First-principles data

crystal; symmetry; system; functional; remark; result
Fe₄Pt₂Au₃; No. 44; -; PBEsol+DMFT; -; "largest lasting moment of a d shell in the paramagnet 2.548 μB; largest instantaneous moment of a d shell 2.776 μB"
Co₂N; No. 58; -; PBEsol+DMFT; -; "largest lasting moment of a d shell in the paramagnet 0.290 μB; largest instantaneous moment of a d shell 1.540 μB; mass enhancement of the quasiparticles 1.631"
Fe5Si; Cmmm; -; PBEsol+DMFT; -; "largest lasting moment of a d shell in the paramagnet 1.962 μB; largest instantaneous moment of a d shell 2.395 μB"
Cr₃Se₄; No. 2; +3% biaxial strain in the (001) plane; PBEsol+DMFT; -; "largest lasting moment of a d shell in the paramagnet 3.397 μB; largest instantaneous moment of a d shell 3.622 μB"
KRuO₃; No. 14; -0.5% biaxial strain in the (001) plane; PBEsol+DMFT; -; "largest lasting moment of a d shell in the paramagnet 0.689 μB; largest instantaneous moment of a d shell 1.567 μB"
Ni₂AuIn; No. 225; -; PBEsol+DMFT; -; "largest lasting moment of a d shell in the paramagnet 0.097 μB; largest instantaneous moment of a d shell 0.966 μB; mass enhancement of the quasiparticles 1.504"
hexagonal perovskite CsVCl₃; -; -; PBEsol+DMFT; -; "largest lasting moment of a d shell in the paramagnet 2.946 μB; largest instantaneous moment of a d shell 3.024 μB"
ZrRuFeSn; No. 131; -; PBEsol+DMFT; -; "largest lasting moment of a d shell in the paramagnet 0.239 μB; largest instantaneous moment of a d shell 1.720 μB; mass enhancement of the quasiparticles 1.572"
half-Heusler ErNiSb; F-43m; +2% biaxial strain in the (110) plane, other dimensions held; PBEsol+DMFT; -; "largest lasting moment of a d shell in the paramagnet 0.018 μB; largest instantaneous moment of a d shell 0.953 μB"
BaVS3; Pm-3m; at 2 GPa; PBEsol+DMFT; -; "largest lasting moment of a d shell in the paramagnet 0.431 μB; largest instantaneous moment of a d shell 1.845 μB; mass enhancement of the quasiparticles 1.361"
ordered CrSb₀.₂₅P₁.₇₅; No. 1; at 10 GPa; PBEsol+DMFT; -; "largest lasting moment of a d shell in the paramagnet 0.190 μB; largest instantaneous moment of a d shell 1.856 μB; mass enhancement of the quasiparticles 1.174"
CuCo5Ge3; P63/mcm; -; PBEsol+DMFT; -; "largest lasting moment of a d shell in the paramagnet 0.402 μB; largest instantaneous moment of a d shell 1.451 μB; mass enhancement of the quasiparticles 1.627"
Co₂Ni₃; No. 71; on the lattice of Rh2Ni3; PBEsol+DMFT; -; "largest lasting moment of a d shell in the paramagnet 1.529 μB; largest instantaneous moment of a d shell 1.847 μB; mass enhancement of the quasiparticles 4.234"
HfFeAl₅; No. 123; at 10 GPa; PBEsol+DMFT; -; "largest lasting moment of a d shell in the paramagnet 0.168 μB; largest instantaneous moment of a d shell 1.593 μB; mass enhancement of the quasiparticles 1.159"
Cr₇Ga₃; No. 12; +3% uniaxial strain along [010]; PBEsol+DMFT; -; "largest lasting moment of a d shell in the paramagnet 0.943 μB; largest instantaneous moment of a d shell 2.269 μB; mass enhancement of the quasiparticles 1.682"
VRhAuZn; No. 119; -; PBEsol+DMFT; -; "largest lasting moment of a d shell in the paramagnet 1.733 μB; largest instantaneous moment of a d shell 2.462 μB; mass enhancement of the quasiparticles 2.924"
Fe9Ge; C2/m; +0.8% uniaxial strain along [001]; PBEsol+DMFT; -; "largest lasting moment of a d shell in the paramagnet 2.158 μB; largest instantaneous moment of a d shell 2.506 μB"
ScHf4Fe5; P4/mmm; on the lattice of ScTa4Fe5; PBEsol+DMFT; -; "largest lasting moment of a d shell in the paramagnet 0.113 μB; largest instantaneous moment of a d shell 1.604 μB; mass enhancement of the quasiparticles 1.234"
ScCu₃O₆; No. 65; -1.5% uniaxial strain along [010]; PBEsol+DMFT; -; "largest lasting moment of a d shell in the paramagnet 0.395 μB; largest instantaneous moment of a d shell 1.010 μB; mass enhancement of the quasiparticles 1.617"
Nb₂FeIr; No. 123; on the lattice of Hf2FeIr; PBEsol+DMFT; -; "largest lasting moment of a d shell in the paramagnet 1.878 μB; largest instantaneous moment of a d shell 2.318 μB"
Fe3Sn; P63/mmc; -; PBEsol+DMFT; -; "largest lasting moment of a d shell in the paramagnet 1.647 μB; largest instantaneous moment of a d shell 2.248 μB; mass enhancement of the quasiparticles 4.316"
Mn₂Fe₃Co₂; No. 8; -; PBEsol+DMFT; -; "largest lasting moment of a d shell in the paramagnet 2.063 μB; largest instantaneous moment of a d shell 2.744 μB"
NbWSe₅; No. 11; +0.8% biaxial strain in the (100) plane; PBEsol+DMFT; -; "largest lasting moment of a d shell in the paramagnet 0.128 μB; largest instantaneous moment of a d shell 1.685 μB; mass enhancement of the quasiparticles 1.079"
LaNiSb; No. 194; -; PBEsol+DMFT; -; "largest lasting moment of a d shell in the paramagnet 0.027 μB; largest instantaneous moment of a d shell 0.964 μB; mass enhancement of the quasiparticles 1.129"
Rh₂Al₃; No. 164; -; PBEsol+DMFT; -; "largest lasting moment of a d shell in the paramagnet 0.029 μB; largest instantaneous moment of a d shell 1.095 μB; mass enhancement of the quasiparticles 1.044"
Lu₂MoWN₆; No. 146; -; PBEsol+DMFT; -; "largest lasting moment of a d shell in the paramagnet 0.000 μB; largest instantaneous moment of a d shell 1.646 μB"
Ta₅VPd₂; No. 115; -; PBEsol+DMFT; -; "largest lasting moment of a d shell in the paramagnet 0.683 μB; largest instantaneous moment of a d shell 2.006 μB; mass enhancement of the quasiparticles 1.219"
NiAu₂Sn₄; No. 12; -; PBEsol+DMFT; -; "largest lasting moment of a d shell in the paramagnet 0.024 μB; largest instantaneous moment of a d shell 0.952 μB; mass enhancement of the quasiparticles 1.052"
Mg3MnO4; Cmmm; -; PBEsol+DMFT; not the ground state; "largest lasting moment of a d shell in the paramagnet 4.837 μB; largest instantaneous moment of a d shell 4.853 μB"
TiIr₂Ga; No. 139; -2% uniaxial strain along [001]; PBEsol+DMFT; -; "largest lasting moment of a d shell in the paramagnet 0.000 μB; largest instantaneous moment of a d shell 1.500 μB; mass enhancement of the quasiparticles 1.043"
CuCrO4; Cmcm; +0.8% uniaxial strain along [100]; PBEsol+DMFT; -; "largest lasting moment of a d shell in the paramagnet 0.882 μB; largest instantaneous moment of a d shell 1.672 μB"
Ta₄Ni; No. 87; -; PBEsol+DMFT; -; "largest lasting moment of a d shell in the paramagnet 0.126 μB; largest instantaneous moment of a d shell 1.074 μB; mass enhancement of the quasiparticles 1.091"